otherwise Cl-covered Si(001)-2×1, reaction H* + H* → H2(g) (recombinative desorption) at the two atoms of one dimer (Ge-H and Ge-H), 2.36 nm² cell
functional: transition-state theory on rev-vdW-DF2//r2SCAN+rVV10
remark: r2SCAN+rVV10 missed its lab check on barriers
log10 of the rate constant in s⁻¹ at 400 °C: -1.0
log10 of the rate constant in s⁻¹ at 600 °C: 2.4
log10 of the rate constant in s⁻¹ at 800 °C: 4.5
log10 of the rate constant in s⁻¹ at 1000 °C: 6.0

hydroxylated (101) surface of α-cristobalite SiO₂, 4.9 OH nm⁻², all single silanols, reaction O-Mo(NMe2)3* → O-MoH(NMe2)2* + MeN=CH2 (β-hydride elimination; following O-H* + Mo(NMe2)4 → O-Mo(NMe2)3* + HNMe2; the grafted Mo is bonded to one O of the surface), slab model with a 1.63 nm² lateral cell
functional: transition-state theory on ωB97M-V//r2SCAN+rVV10
remark: not checked against measurements; the products lie above the transition state
log10 of the rate constant in s⁻¹ at 100 °C: -2.2
log10 of the rate constant in s⁻¹ at 200 °C: 0.9
log10 of the rate constant in s⁻¹ at 300 °C: 2.9
log10 of the rate constant in s⁻¹ at 400 °C: 4.4

fluorinated (1̄11) surface of monoclinic HfO₂ with 18.3 F atoms per nm², etch step *HfF4 + *O + HF(g) + HF(g) → *HfF4-F + *O-H + HF(g) (HF splitting its H-F bond over HfF4 and O, with a second HF as the proton's relay), Hf site with initial d(Hf–O) = 1.96, 1.98, 2.22 Å and d(Hf–F) = 2.01, 2.05, 2.14, 2.34 Å, 1.31 nm² supercell
functional: transition-state theory on ωB97M-V//r2SCAN+rVV10
remark: not checked against measurements; the products lie above the transition state; the surface is metastable, as it has a lower form
log10 of the rate constant (s⁻¹) from the adsorbed state at 25 °C: -10.5
log10 of the rate constant (s⁻¹) from the adsorbed state at 250 °C: -0.8
log10 of the rate constant (s⁻¹) from the adsorbed state at 600 °C: 4.4

Mo(110) with 5.4 Cl per nm² on its terrace, etch step *MoOCl + *Cl → MoOCl2(g) (the Mo is an adatom, and takes Cl from the terrace), 1.12 nm² cell
functional: transition-state theory on RPBE//r2SCAN+rVV10
remark: not checked against measurements; the products lie above the transition state
log10 of the rate constant for crossing the barrier (in s⁻¹) at 25 °C: 11.2
log10 of the rate constant for crossing the barrier (in s⁻¹) at 250 °C: 12.0